{"compound": "gas-phase reaction Hf(MeCp)2Me(OMe) + HF → Hf(MeCp)2MeF + MeOH", "method": "ωB97M-V//PBE0-D3(BJ)", "remark": "not checked against measurements", "reaction enthalpy ΔH_r at T = 298 K [kJ mol⁻¹]": -50.8, "reaction Gibbs free energy at 298 K and 1 bar [kJ mol⁻¹]": -59, "reaction Gibbs free energy at 500 K and 1 bar [kJ mol⁻¹]": -65, "reaction Gibbs free energy at 700 K and 1 bar [kJ mol⁻¹]": -70}
{"compound": "a single Cu adatom on two layers of pseudomorphic Rh on Ru(0001)", "method": "transition-state theory on r2SCAN+rVV10 with PBEsol's prefactor", "remark": "not checked against measurements; the slab's magnetism may be an artefact; the added element's arrangement is assumed; only a scale, as the barrier is under 3 kT", "single-path hopping rate in the most favourable direction at 250 °C [s⁻¹]": 1.5e+11, "single-path hopping rate in the most favourable direction at 400 °C [s⁻¹]": 2.7e+11}
{"compound": "gas-phase dissociation InH(NMe2)⁺ → InH⁺ + NMe2", "method": "ωB97M-V//ωB97X-D3(BJ)", "remark": "not checked against measurements", "0 K dissociation energy [eV]": 2.61}
{"compound": "pseudomorphic Mo on Mg(0001)", "system": "3 monolayers", "method": "r2SCAN+rVV10", "Φ [eV]": 4.61, "shortest bond from the contact layer to a substrate Mg atom [angstrom]": 2.91, "layer-resolved Hirshfeld spin moment per atom of the top layer, absolute value [μ_B]": 0.00, "top-layer d-band centroid relative to the Fermi energy [eV]": 0.06}
{"compound": "cubic InAs (indium arsenide)", "space_group": "F-43m", "system": "Y_In at the (110) APB, after sliding sideways from the ideal structure, charge 0", "method": "HSE06 on r2SCAN geometries", "remark": "not checked against measurements; the reference site may not be converged", "ΔE_seg (site adjacent to the fault plane, nearest position, negative = segregation favored) [eV]": 0.818, "ΔE_seg (most favorable site near the fault, negative = segregation favored) [eV]": -0.081}
{"compound": "YPtP", "space_group": "P-6m2", "system": "r2SCAN structure", "method": "r2SCAN + Boltzmann transport with a constant mean free path", "remark": "not checked against measurements", "transverse Lorentz-force magnetoresistance Δρ/ρ (mean over three axes, B × MFP = 100 T nm) [%]": 0.23, "transverse Lorentz-force magnetoresistance Δρ/ρ (mean over three axes, B × MFP = 1000 T nm) [%]": 12, "relative resistivity change from orbital motion in a longitudinal magnetic field, averaged over three axes at Bℓ = 100 T nm [%]": 0.037, "relative resistivity change from orbital motion in a longitudinal magnetic field, averaged over three axes at Bℓ = 1000 T nm [%]": 2.2}
{"compound": "gas-phase EI fragmentation InCl3(CO) + e⁻ → [InCl2(CO)]⁺ + Cl + 2e⁻", "method": "CCSD(T)//ωB97X-D3(BJ)", "remark": "not checked against measurements", "thermodynamic energy threshold E_thr at 0 K [eV]": 11.46}
{"compound": "In_5/α-cristobalite SiO2(101) with 4.9 single Si–OH groups per nm²", "system": "unreacted with the surface", "method": "PBEsol", "remark": "the same calculation in r2SCAN+rVV10 missed its lab check; the flat form isn't level", "energy of the heaped or upright form less the flat-lying form [eV]": -0.06}
{"compound": "amorphous TiO2 with 4.1 OH per 100 Å² of surface", "system": "MoO2Cl2 adsorbed on a full inhibitor layer of acetylacetone (enol) (bound by Hacac + OH* → C5H7O2* + H2O; 2.0 per nm²), less one molecule per cell,, 1.46 nm² cell", "method": "transition-state theory on optB88-vdW//r2SCAN+rVV10", "remark": "not checked against measurements; a better pose may have been missed; one patch of a glass that a learned potential made; with estimated vibrations", "Arrhenius E_des for intact molecular desorption at 400 °C [eV]": 1.06, "log10[k_des,mol (s⁻¹)] at 250 °C": 6.9, "log10[k_des,mol (s⁻¹)] at 400 °C": 9.2, "log10[k_des,mol (s⁻¹)] at 550 °C": 10.6}
{"compound": "HF-assisted hydrolysis of the Si–F bond in Si(OSiH3)3–F (a cluster model of fluorinated SiO2) in aqueous solution", "system": "3 further explicit waters, etchant at 1 mol/L, associative path", "method": "LC-ωPBE-D3(BJ)/SMD//B3LYP-D4", "remark": "this method missed its lab check", "ΔG of the reactant complex vs. separated reactants (25 °C) [kJ mol⁻¹]": 26.9, "Gibbs energy of the addition intermediate at 25 °C measured from the isolated reactants [kJ mol⁻¹]": 67.7, "ΔG_TS2 relative to the free reactants (Si-F breaking, T = 25 °C) [kJ mol⁻¹]": 82.5, "product-complex free energy at 25 °C, referenced to the free reactants [kJ mol⁻¹]": 42.5}
{"compound": "surface reaction CH2CH(a) → CH2(a) + CH(a) on NiSi(010) terminated by both Ni and Si atoms (cell with b < a < c)", "method": "RPBE//rev-vdW-DF2", "remark": "not checked against measurements", "reaction energy for separately adsorbed reactants and products [eV]": -0.27}
{"compound": "monoclinic zirconium dioxide", "system": "Cu dopant on a Zr site, charge +2, spin 3/2, about C1 symmetry, nucleus: O with 3 Zr at 2.08 to 2.18 Å and 1 O at 2.28 Å, 4.97 Å from the atom with the most spin", "method": "HSE06", "remark": "a lower, rearranged state exists; the ground state is unsure", "Fermi contact hyperfine coupling a_iso of ¹⁷O [MHz]": -16.2, "b(¹⁷O) in A∥ = a + 2b [MHz]": -13.9, "¹⁷O quadrupole coupling constant [MHz]": -3.51, "η_Q": 0.27, "N↑ − N↓ in the atom's Voronoi cell [electrons]": 0.250, "s-orbital spin population in the atom's PAW sphere [electrons]": 0.008}
{"compound": "gaseous AlFCl", "system": "name: chlorofluoroaluminium", "method": "CCSD(T)//ωB97X-D3(BJ)", "first adiabatic ionization energy [eV]": 8.19}
{"compound": "rhombohedral ZnInGaO4 (indium gallium zinc oxide)", "space_group": "R3m", "system": "Cr dopant on a Ga site, ordered model, charge +1, 2 unpaired electrons, no free-carrier scattering, 1e20 defects/cm³, averaged over directions", "method": "HSE06 (partly with r2SCAN force constants) + T-matrix and Boltzmann transport", "remark": "the same calculation in r2SCAN missed its lab check on dopants that give free carriers; leaves out scattering by the defect's spin or reorientation; the real, disordered material conducts heat much less well", "κ_lat at 300 K with the defects modeled as pure mass disorder [W/mK]": 25.3}
{"compound": "wurtzite AlN", "space_group": "P63mc", "system": "interstitial W, neutral, averaged over directions", "method": "r2SCAN + T-matrix and Boltzmann transport", "remark": "this method missed its lab check; rough, as it's largely extrapolated to long waves", "κ_ph (T = 300 K, n_def = 1 × 10²¹ cm⁻³) [W/mK]": 21.2}
{"compound": "Cu(111) surface, no adsorbates or surface termination groups", "system": "reaction aniline → NHPh* + H* (dissociative adsorption), 0.88 nm² cell", "method": "rev-vdW-DF2//r2SCAN+rVV10", "remark": "r2SCAN+rVV10 missed its lab check on barriers", "activation energy from the adsorbed state [eV]": 1.39, "E_TS relative to separated reactants [eV]": 0.54, "reverse barrier [eV]": 0.59, "E_a,overall (largest energy increase from any state to a later one) [eV]": 1.39}